HSE06 run on HgZnS2 (space group Pmc21), (010) surface, 20.7 Å film finished: mean distance to the nearest neighbour = 2.394 Å, distance between the film's outermost nuclei = 18.71 Å, shortest distance between two atoms = 2.348 Å
DD-r2SCANH run on double perovskite Cs2NaSbCl6 (space group Fm-3m), neutral Cl vacancy, 40-atom cell finished: computed widest gap near the Fermi level = 3.503 eV, computed gap between filled and empty levels = 3.503 eV, net spin moment of the cell = 1 μB, largest spin moment on one atom = 0.585 μB
r²SCAN run on CrRh3 (space group P-6m2) finished: lattice constant a = 2.671 Å, lattice constant c = 8.523 Å
HISS run on ZrTi3Zn8 (space group P3m1), Cu atom occupying a Zn lattice site (site 1 of 4), site fraction 1/24 finished: density of states within about 0.4 eV of the Fermi level = 0.318 states/eV per atom, spin polarisation near the Fermi level = -6.74 %, net spin moment of the cell = 18.67 μB, largest spin moment on one atom = 1.661 μB
r²SCAN run on niobium digermanide (NbGe2) (space group P6422), Ti atom occupying a Nb lattice site, site fraction 1/9 finished: substitution energy = -0.3 eV
HSE06 run on TiPtAuCu (space group I-4m2), neutral Cu on the Ti site, periodic cell with 32 atoms finished: density of states within about 0.4 eV of the Fermi level = 0.290 states/eV per atom
HSE06+D3(BJ) run on portlandite CaH2O2, neutral interstitial O, 45-site supercell, all Δμ = 0 relative to the elemental phases (remark: doubtful: it includes the strain energy of another functional's geometry) finished: formation energy = 1.1 eV
RS-DDH run on BaGeP2 (space group I-42d), neutral Ge vacancy, 32-atom cell finished: computed widest gap near the Fermi level = 0.408 eV, computed gap between filled and empty levels = 0.211 eV